First-principles data

Q: What does one-shot HSE06 on r²SCAN+rVV10 orbitals and geometries give for a free-standing (001) film of 4 cation layers cut from anatase (I41/amd) TiO2 (bare) (remark: not checked against measurements; these methods wrongly put other TiO2 phases below rutile)?
A: The E − E_bulk(rutile, P42/mnm) is 392.4 meV per cation and the ΔE_bulk of the parent crystal vs. rutile (P42/mnm) is -90.5 meV per cation.